DFT (PBEsol) run on AuAlSe2 [C2/c] (remark: doubtful) finished: mean electronic dielectric constant ε∞ = 10.07, polarization-averaged long-wavelength refractive index = 3.174
r2SCAN+D4 run on rhombohedral AsP3 [R3] finished: mean electronic dielectric constant ε∞ = 14.93, polarization-averaged long-wavelength refractive index = 3.864
AK13 run on zinc-blende ZnS [F-43m] finished: mean electronic dielectric constant ε∞ = 4.798, polarization-averaged long-wavelength refractive index = 2.191, extraordinary minus ordinary refractive index = 0.000 [experiment: electronic permittivity = 5.14 (zincblende), refractive index = 2.3 (zincblende); ZnS (wurtzite, P63mc): size of the birefringence = 0.004 (single crystal, at 1400 nm)]
DFT (PBEsol) run on Tl2HgSiSe4 [I-42m], at 0.5 GPa (remark: doubtful) finished: mean electronic dielectric constant ε∞ = 10.78, polarization-averaged long-wavelength refractive index = 3.284
DFT (PBEsol) run on orthorhombic Al2PSb [Pmc21], +2.4% [001] uniaxial strain (remark: doubtful) finished: mean electronic dielectric constant ε∞ = 10.53, polarization-averaged long-wavelength refractive index = 3.245
DFT (PBEsol) run on trigonal Al2CF2 [P-3m1] (remark: doubtful) finished: mean electronic dielectric constant ε∞ = 3.439, polarization-averaged long-wavelength refractive index = 1.854
AM05 run on rhombohedral NaAg2ScCl6 [R-3] finished: mean electronic dielectric constant ε∞ = 3.738, polarization-averaged long-wavelength refractive index = 1.933, extraordinary minus ordinary refractive index = 0.017
HLE16 run on cubic KTaO3 (potassium tantalum oxide) [Pm-3m], [001], [110] shear strain component = +2.4% finished: mean electronic dielectric constant ε∞ = 5.527, polarization-averaged long-wavelength refractive index = 2.351 [experiment: unstrained KTaO3 (Pm-3m): electronic permittivity = 4.592; unstrained KTaO3 (cubic perovskite, Pm-3m): refractive index = 2.24 (single crystal, paraelectric phase)]
DFT (r2SCAN) run on monoclinic MgBeCd4Se2Te4 [C2] finished: mean electronic dielectric constant ε∞ = 6.748, polarization-averaged long-wavelength refractive index = 2.598
DFT (PBEsol) run on monoclinic Na2MgZrS4 [P2/m] (remark: doubtful) finished: mean electronic dielectric constant ε∞ = 6.377, polarization-averaged long-wavelength refractive index = 2.525
DFT (r2SCAN) run on monoclinic LaYSe4 [C2/m] finished: mean electronic dielectric constant ε∞ = 7.273, polarization-averaged long-wavelength refractive index = 2.697
DFT (PBEsol) run on monoclinic Na2HOCl [P21/m] finished: mean electronic dielectric constant ε∞ = 2.516, polarization-averaged long-wavelength refractive index = 1.586
DFT (PBEsol) run on KIrS2 [R3m] (remark: doubtful) finished: mean electronic dielectric constant ε∞ = 8.974, directionally averaged lattice thermal conductivity κL at room temperature = 16.96 W/(m K), κL perpendicular to c at room temperature = 23.86 W/(m K), lattice thermal conductivity parallel to c (300 K) = 3.148 W/(m K), directionally averaged lattice thermal conductivity at room temperature without isotope scattering = 17.44 W/(m K), polarization-averaged long-wavelength refractive index = 2.996
DFT (PBEsol) run on HfPdPb [F-43m] (remark: doubtful) finished: mean electronic dielectric constant ε∞ = 21.92, directionally averaged lattice thermal conductivity κL at room temperature = 9.830 W/(m K), directionally averaged lattice thermal conductivity at room temperature without isotope scattering = 9.893 W/(m K), polarization-averaged long-wavelength refractive index = 4.681
DFT (r2SCAN) run on cubic double perovskite strontium aluminum niobate, +4.5% [111] uniaxial strain finished: mean electronic dielectric constant ε∞ = 4.250, polarization-averaged long-wavelength refractive index = 2.062, extraordinary minus ordinary refractive index = 0.030
r2SCAN+D4 run on trigonal Cs6OS2 [P-3m1] finished: mean electronic dielectric constant ε∞ = 3.856, polarization-averaged long-wavelength refractive index = 1.964, extraordinary minus ordinary refractive index = 0.012